## Pt5PdS12 [C2/m]
r²SCAN+D3(BJ) results
hole effective mass (harmonic mean over directions): 1.708 m_e